| compound | system | method | remark | shortest Al–O bond [Å] | length of the longest aluminum–oxygen bond [Å] | closest Al–Cl contact distance to the adsorbate [Å] | maximum bond length r_max(Al–Cl_ads) [Å] |
|---|---|---|---|---|---|---|---|
| bare α-Al2O3(0001) | surface Al atom (bonded to 3 O, and to 2 Cl of the adsorbate; 0.5 Å above the adsorbate-free surface's top heavy atom) beside reacted Si2Cl6 (split into Cl5Si2 (on Al and O) and Cl (on Al)), coverage 0.73 per nm² | r2SCAN+rVV10 | other products may be lower | 1.71 | 1.86 | 2.39 | 2.51 |